Calculated properties

Compound, Case, Functional, Remark, "Energy of the transition state less that on the clean surface, both relative to the gas [eV]"
reaction chd* → cyclo[CH2CHCHCHCHCH]* + H* on Rh(111) precovered with 1.9 (EtCp) per nm², "1.57 nm² cell, chd: 1,3-cyclohexadiene", optB88-vdW//rev-vdW-DF2, the same calculation in rev-vdW-DF2 missed its lab check on clean surfaces' barriers; the clean surface's cell may differ in width; the clean surface's value is doubtful, 0.41
reaction AlH3(N(CH3)3)* → AlH3* + N(CH3)3* on Ru(0001) precovered with 2.5 acac per nm², "1.59 nm² cell, acac: acetylacetonate", optB88-vdW//rev-vdW-DF2, "the same calculation in rev-vdW-DF2 missed its lab check on clean surfaces' barriers; the barrier may be too high, as the path starts above the reactants' lowest state; only an estimate, as no saddle converged; the clean surface's cell may differ in width", 1.21
elementary step Ir(hfac)(CO)2* → Ir(CF3C(O)CC(CF3)O)(CO)2* + H* on Si-precovered Ir(211) (2.2 Si/nm²), "1.82 nm² cell, hfac: hexafluoroacetylacetonate", RPBE//rev-vdW-DF2, it binds differently on the clean surface, 0.19
ALD surface step Mo(C6H6)(CO)3* + O* → Mo(C6H6)(CO)2* + CO2* on Mo(110) with 9.1 nm⁻² of preadsorbed O, 1.75 nm² cell, RPBE//rev-vdW-DF2, "the barrier may be far too high, as the path may not begin at the reactant's lowest pose; the clean surface's cell may differ in width; the clean surface's value is doubtful", 4.02